Calculated properties

PAt₃O₄ (space group #11) was studied in r²SCAN+rVV10, where its net magnetic moment equals 0.00 μB per atom.
Within HSE06, TlMg₂OsO₆ (space group #5) is found to have a net magnetic moment of 0.00 μB per atom.
Within r²SCAN, CaNb₂O₄ (space group #57) is found to have a net magnetic moment of 0.00 μB per atom.
Within r²SCAN+rVV10, TaOI₂Br (space group #12) is found to have a net magnetic moment of 0.00 μB per atom.
Within r²SCAN, KSb₃S₆ (space group #15) is found to have a net magnetic moment of 0.00 μB per atom.
Within r²SCAN, Cs₂AgAu (space group #225) is found to have a net magnetic moment of 0.00 μB per atom.
V2WO8 (space group Cm) was studied in r²SCAN, where its net magnetic moment equals 0.00 μB per atom.
Ni₃NbO₆ (space group #146) was studied in r²SCAN+U (remark: the magnetic order is undecided), where its net magnetic moment equals 0.10 μB per atom.
BaAuGaSe₃ (space group #103) was studied in r²SCAN, where its net magnetic moment equals 0.00 μB per atom.
Ti₅O₈ (space group #36) was studied in r²SCAN+U, where its net magnetic moment equals 0.00 μB per atom.
Within r²SCAN, Y₄GaN₅ (space group #63) is found to have a net magnetic moment of 0.00 μB per atom.
Within r²SCAN+U, Cu5Al3Cr2O10 (space group C2/m) is found to have a net magnetic moment of 0.00 μB per atom.